r²SCAN gives TiV<sub>6</sub>Mo<sub>5</sub> in Cmmm, No. 65 an average Bader volume of Ti of 10.8 Å³, an average Bader volume of V of 11.4 Å³ and an average Bader volume of Mo of 18.7 Å³.
r²SCAN predicts that AuMn₂N in P6₃/mmc, #194 has an orbital-resolved DOS at E<sub>F</sub> for Mn 3d (eV⁻¹ per Mn atom) of 0.36, an orbital-resolved DOS at E<sub>F</sub> for Au 5d (eV⁻¹ per Au atom) of 0.093 and an orbital-resolved DOS at E<sub>F</sub> for N 2p (eV⁻¹ per N atom) of 0.28.